Computed values

Compound; Space group; Case; Functional; Remark; Result
hydroxylated α-Al₂O₃(0001) surface with 15.3 bridging OH groups per nm²; -; "band of the Al-O stretch of O bonded to two Al and Ru (mixed with the bend of CH bonded to two C and Ru; one mode per cell) at the reacting site after the step O-H* + Ru(EtCp)2 → O-Ru(EtCp)* + EtCpH, computational cell 1.4 nm² in area"; rev-vdW-DF2; "not checked against measurements; the product may have lower forms"; IR intensity per cell with the field normal to the surface 40 km/mol
CoCl₂ (101̄4); -; reaction Co(OH)2* → Co vacancy + Co(OH)2(g) at a top Co atom (originally bonded to 5 Cl), periodic surface cell, 1.49 nm² in area; rev-vdW-DF2//r2SCAN+rVV10; "not checked against measurements; a structure isn't fully relaxed"; desorption energy of the etching product 2.71 eV
p(2×2) asymmetric-dimer phase of clean Si₀.₅Ge₀.₅(100); -; "C atom (in C9H17HfN2; bonded to 3 H and N; one of 4 alike) of reacted HfCp(NMe2)3 (split into C9H17HfN2 (on Ge) and C2H6N (on Si)), adsorbed at a surface density of 0.82 × 10¹⁴ per cm²"; HSE06 ΔSCF on r2SCAN+rVV10 geometries; "not checked against measurements; one random arrangement of the alloy; other products may be lower"; shift in C 1s core-electron binding energy (CEBE) from C coordinated to 3 H and one N in an isolated HfCp(NMe2)3 molecule 0.31 eV
ZnO in the P63mc structure containing 5.9×10²⁰ lanthanum impurities per cubic centimeter on 1.39% of the zinc lattice positions; -; without spin-orbit coupling, periodic arrangement of neutral dopant atoms, undoped bulk r2SCAN cell dimensions; r2SCAN; not checked against measurements; "change in VBM energy due to doping, with the host atom cores as reference -0.006 eV; band-unfolding weight of the VBM state 95 %; projection of the VBM state onto La 0.0 %; ΔE_C on doping (host-core aligned) 0.026 eV; CBM spectral weight 96 %; CBM weight on La 0.5 %"
Ni2Al3; P-3m1; Pt migration by the vacancy mechanism, on Al's site, paired with a vacancy of Al, rich limits set by the pure elements or spontaneous vacancies, ignoring other compounds; RPBE on r2SCAN geometries; "the same calculation in r2SCAN missed its lab check; an upper bound; diffusion in real samples may be far faster"; "E_a for diffusion, equilibrium c_v, Ni-rich 2.66 eV; E_a for diffusion, equilibrium c_v, Al-rich 3.65 eV"
Ge–N bond breaking by HF(aq) aided by H₃O⁺(aq) at an oxidized germanium nitride surface (cluster model: GeF₃-NHGe(OH)₃); -; reactants plus 3 explicit H2O, preformed etchant complex conc. 1 M, associative mechanism; r2SCAN-D4/SMD//B3LYP-D4; this method missed its lab check; ΔG_PC relative to isolated reactants (T = 25 °C) -74.1 kJ/mol
organosilica glass (SiCOH) with equimolar CH3 and Si (model composition Si₂₂C₂₂O₃₃H₆₆); -; one Cl2 molecule, guest at the saddle point, in the migration bottleneck of one glass model, centred 1.33 Å from the nearest atom before gas insertion, tightest contact Cl to H 2.53 Å; r2SCAN+rVV10; "the glass is a bond-switching model; for the intact gas, which may also react with the glass; a lower path may be missing"; "highest harmonic vibrational wavenumber of the guest in the rigid glass 530 cm⁻¹; 2nd highest harmonic vibrational wavenumber of the guest in the rigid glass 180 cm⁻¹; ω_harm of the guest (3rd highest mode, fixed host) 120 cm⁻¹; rigid-host harmonic frequency ω of guest mode 4 (in descending order of frequency) 110 cm⁻¹; rigid-host harmonic frequency ω of guest mode 5 (in descending order of frequency) 80 cm⁻¹"
ceria (ceric oxide); #225; interstitial iron; HSE06; "a lower state may be missing; less sure for a partly filled d or f shell; r2SCAN misplaces the host's 4f levels; an unsure finite-size correction; a charge may not be stable; the host's gap may be too narrow; this method missed its lab check"; "(6+/5+) charge transition level above the VBM 0.53 eV; (6+/5+) charge transition level below the CBM 3.10 eV"
indium monoarsenide (InAs); -; nickel dopant on an indium site, charge-neutral, N↑ − N↓ = 3; PBEsol; "from a small supercell, whose images affect the defect strongly; the host's gap nearly or wholly closes in this functional; sensitive to a small gap between the defect's levels"; "Ni self-force constant along the softest principal axis 8.1 eV/Å²; intermediate principal value of the onsite force-constant tensor Φ_ii of the nickel atom 8.1 eV/Å²; largest eigenvalue of the on-site force-constant matrix of Ni 8.2 eV/Å²"
mixed H/Cl-terminated Ge(100)-(2×1), made from the one-H-per-dimer-atom surface by replacing 6.3 H per nm² with Cl; -; removal of one surface atom as GeCl2(g), periodic surface cell, 1.28 nm² in area; rev-vdW-DF2//r2SCAN+rVV10; "not checked against measurements; an upper bound"; energy required for removal at the least strongly held site found, any ligands being taken from the surface 2.63 eV
O vacancy in the vicinity of the a-SiO₂/a-La₂O₃ interface; -; at a depth of 2.2 Å in amorphous La₂O₃ from interface 2, 4-fold coordinated by La; r2SCAN; "one site in one model; the glass itself may hold the carrier; a nearby site is lower; a lower state of another sort isn't counted; not converged with the cell's size; a lower structure may be missing; the same calculation in HSE06 missed its lab check"; ε(+2/+1) − E_VBM, a-La₂O₃ 3.20 eV
a Si vacancy near the interface of pseudomorphic Si on Si0.75Ge0.25(001); -; 2.1 Å into the Si0.75Ge0.25 from interface 1, at a site bonded to 4 Si, Fermi level at the VBM of Si0.75Ge0.25, against Si; HISS; "one site in one model; a nearby site is lower; a lower state of another sort isn't counted; not checked against measurements"; "defect formation energy in charge state +2 4.62 eV; defect formation energy in charge state +1 4.59 eV; defect formation energy in charge state 0 4.92 eV; defect formation energy in charge state -1 5.53 eV"
non-crystalline In-Ga oxide of metal composition In:Ga = 2:1; -; "In atom (bonded to 5 O and 1 H; to 6 O without the defect; 2.17 Å from the defect) at an O vacancy holding two H (charge +2; as one H on metal and a hydroxyl; the missing O was bonded to 2 In and 1 Ga; nearest metals Ga at 1.9 Å, In at 2.2 Å, In at 2.2 Å, In at 3.4 Å and In at 3.7 Å)"; r2SCAN; "such values missed their lab check, which had only other elements; a learned potential made the glass"; "¹¹⁵In C_Q -328 MHz; electric-field-gradient (EFG) asymmetry η 0.32"
Ni2Si; Pnma; B migration by the interstitial mechanism; PBEsol on rescaled r2SCAN geometries; "not checked against measurements; reaching this path from the most stable site may cost more"; "diffusion barrier along [010] without ZPE correction 0.56 eV; activation energy for migration parallel to [010] including r2SCAN zero-point energy 0.53 eV"
non-crystalline In-Ga oxide of metal composition In:Ga = 1:2; -; "O atom (neighbours Ga at 1.85 Å (which has 4 O), Ga at 1.93 Å (5 O), Ga at 1.93 Å (5 O); 3.09 Å from the defect) at an O vacancy (charge 0; the missing O was bonded to 3 Ga; nearest metals Ga at 1.6 Å, Ga at 1.7 Å, Ga at 2.3 Å, Ga at 2.9 Å and Ga at 3.1 Å)"; LAK with a full core hole on r2SCAN geometries; "such values missed their lab check; a learned potential made the glass"; "shift in the O K-edge absorption threshold with respect to the same atom without the defect -0.50 eV; change in oxygen K-edge X-ray absorption centroid energy from that of the same atom without the defect 0.16 eV"
AbbA BccB stacking configuration of a parallel GaS bilayer; -; biaxially strained by -4%, stacking written from the bottom layer up, anion sites capitalized; optB86b-vdW; not checked against measurements; "VB edge position relative to E_vac on the upper side -6.390 eV; conduction-band minimum (CBM) measured from the upper-surface vacuum level -3.980 eV"